According to r2SCAN meta-GGA, substitutional palladium on an molybdenum site in a-MoN (average over sites) (remark: a learned potential made the glass) has a Bader charge on the Pd atom of 0.17 e, an atoms-in-molecules (AIM) volume of Pd of 15.0 Å^3, a Pd magnetic moment of 0 μB and a distance from Pd to its nearest neighbor of 2.09 angstrom. According to r²SCAN on r²SCAN+rVV10 geometries, a surface Pd atom (bonded to 9 Pd, and to Cl of the adsorbate; level with the adsorbate-free surface's top heavy atom; one of 3 alike) beside reacted ClF3 (split into Cl (on Pd) and 3 × F (on Pd)) on bare Pd(111) (coverage 0.95 per nm²) (remark: other products may be lower) has a net Bader charge of the palladium atom in the ground state of 0.11 e, a QTAIM charge of Pd in the presence of the core hole, including the hole's charge of 0.27 e and a highest minus lowest initial-state Pd 3d5/2 core-level shift (CLS) among like atoms of 0.06 eV.